First-principles data

Formula & Symmetry & Theory & Formation energy [eV per atom] \\
\hline
lithium hydride Li2H & P-3m1, #164 & optB86b-vdW & -0.27 \\